{"formula": "Au2NiPd3", "sg": "Cmmm, #65", "xc": "r²SCAN", "formation energy [eV/atom]": -0.04}
{"formula": "NiSi2Sm3", "sg": "Pnma, #62", "xc": "r²SCAN", "formation energy [eV/atom]": -0.75}